DFT results

1. amorphous In-Ga-Zn-O (In:Ga:Zn = 2:3:1), O atom (bonded to 2 In and 2 Ga; to 1 In and 2 Ga without the defect; 3.37 Å from the defect) at an O vacancy (charge +2; the missing O was bonded to 1 In and 2 Ga; nearest metals Ga at 1.9 Å, In at 2.0 Å, Ga at 2.2 Å, In at 2.9 Å and Ga at 3.6 Å): r²SCAN (remark: such values missed their lab check; a learned potential made the glass; includes a lasting rearrangement of the glass) ¹⁷O quadrupolar coupling constant C_Q -2.68 MHz, EFG asymmetry parameter η 0.75